First-principles data

bromine-terminated silicon (100) in the 2×1 reconstruction (one Br at each end of every dimer), one impact of a neutral 5 eV Cl atom, normal incidence, aimed 0.1 Å from the highest Si atom, on a line passing 0.77 Å from an Br 2.1 Å above the top and 0.10 Å from an Si at the top, slab at 0 K, depths below the host's highest atom, negative above it | r²SCAN molecular dynamics (remark: one trajectory, not a mean) | slab KE at t = 245.8 fs 0.97 eV | slab KE at t = 455.8 fs 1.35 eV